Calculated properties

Formula & Case & Theory & Remark & Energy relative to AbbA BccB stacking [meV per unit cell] & Interlayer spacing between the facing atomic planes [Å] \\
\hline
bilayer of GaSe-type Ga2SeTe (Se-Ga-Ga-Te from the bottom) in AbbA AbbA stacking & site order: bottom to top, uppercase = anion & optB86b-vdW & not checked against measurements; sensitive to the choice of valence shells & 84.12 & 4.014 \\